Calculated properties

We ran DFT-PBEsol on NbZr5C6 (P-3m1) and found that its bulk modulus is 250 GPa.
When Fe2Ni3Au (P4/mmm, No. 123) is calculated with DFT-r2SCAN (remark: doubtful: it relaxed to a cell whose proportions differ from the given one's by over 8%), the bulk modulus is 183 GPa.
We ran DFT-PBEsol on SrCaAg2P2 (P-3m1) and found that its bulk modulus is 67 GPa.
When AgCuPbSiTe4 (I-4, No. 82) is calculated with PET-OMat-S (machine-learned potential), the bulk modulus is 37 GPa.
When Be3Cd3SeTe5 (P3m1) is calculated with DFT-PBEsol, the bulk modulus is 48 GPa.
We ran DFT-PBEsol on HfNb3Mo2N6 (P3m1, No. 156) and found that its bulk modulus is 336 GPa.
We ran PET-OMat-S (machine-learned potential) on VFePtPd (I-4m2) and found that its bulk modulus is 146 GPa.
We ran DFT-PBEsol on Y2RuMg (P4/mmm, No. 123) and found that its bulk modulus is 57 GPa.